DFT results

Formula	Space group	Case	Functional	Result
TaTiZnGa	I-4m2, No. 119	-	DFT-HSE06	volume 15.7 A^3/atom
NaTlSe3	Cm, No. 8	-	AFQMC	cohesive energy per atom 2.740 eV atom⁻¹
LaSi2Ge3	Imm2	-	DFT-PBEsol	N(E) within ~0.4 eV of E_F 0.432 states/eV per atom; G_H 47.95 GPa; Young's modulus E in the Hill approximation 120.3 GPa; highest Γ-point phonon frequency of the simulation cell 301.5 cm-1; alloy formation enthalpy from the Immm parent compounds LaGe5 and LaSi5 9.609 meV/atom; Voigt-Reuss-Hill Poisson ratio ν_VRH 0.254
CSi3	P-6m2	+0.75% biaxial strain in the (0001) plane	MEAM (force field)	E_strain 2.229 meV/atom; average of the two in-plane principal stresses (tension taken as positive) 3.125 GPa
La2AuAg3	Pmm2, No. 25	at 1 gigapascals	PET-OMat-S (machine-learned potential)	volume 24.4 A^3/atom
NbPt3	P4/mmm, No. 123	-	DFT-PBEsol	N(E) within ~0.2 eV of E_F 0.802 states/eV per atom; Fermi velocity averaged over the Fermi surface 5.411 10⁵ m/s; G_H 103.8 GPa; Young's modulus E in the Hill approximation 275.5 GPa; C11 439.8 GPa; C12 142.3 GPa
Bi3AlS6	R3m, No. 160	-	DFT (LDA)	directional harmonic mean hole mass ⟨1/m_h*⟩⁻¹ 1.098 m_0
InGa4AlP6	P3m1, No. 156	-	DFT-HSE06	volume 21.3 A^3/atom